DFT results

Formula	Space group	System	Method	Result
TaMn$_{2}$Ga	P4/mmm, No. 123	-	PBEsol+SOC	electronic density of states near the Fermi level (within about 0.2 eV) 0.644 states/eV per atom; largest local spin magnetic moment μ$_{spin}$ 1.281 μ_B; largest orbital moment magnitude on any atom 0.036 μ_B
Au2CuIn	P4/mmm	on the lattice of Ni2CuIn	DFT (r2SCAN)	electronic density of states near the Fermi level (within about 0.2 eV) 0.230 states/eV per atom
Rh$_{4}$LiGaGe$_{2}$	P4/mmm, No. 123	on the lattice of Co4LiGaGe2	LDA (VWN)	electronic density of states near the Fermi level (within about 0.2 eV) 0.331 states/eV per atom
ZrPdAgTl	F$\bar{4}$3m, No. 216	-	OFR2	electronic density of states near the Fermi level (within about 0.2 eV) 0.382 states/eV per atom; ⟨v$_{F}$⟩ 5.255 10⁵ m/s
2H-TaS$_{2}$	P6$_{3}$/mmc, No. 194	-	DFT (LDA)	electronic density of states near the Fermi level (within about 0.2 eV) 0.797 states/eV per atom
VCrPt$_{6}$	P4/mmm, No. 123	-	r²SCAN+SOC	electronic density of states near the Fermi level (within about 0.2 eV) 0.946 states/eV per atom; largest local spin magnetic moment μ$_{spin}$ 3.390 μ_B; largest orbital moment magnitude on any atom 0.094 μ_B
CoCd	P6/mmm, No. 191	spins parallel	BLYP	electronic density of states near the Fermi level (within about 0.2 eV) 0.816 states/eV per atom; degree of spin polarisation around E$_{F}$ -56.12 %; largest local spin magnetic moment μ$_{spin}$ 1.453 μ_B
Au$_{3}$AgIn$_{3}$Sb$_{2}$	I$\bar{4}$m2, No. 119	-2% biaxial strain in the (110) plane	hybrid DFT (HSE06)	electronic density of states near the Fermi level (within about 0.2 eV) 0.234 states/eV per atom; average in-plane stress (tensile positive) -1.453 GPa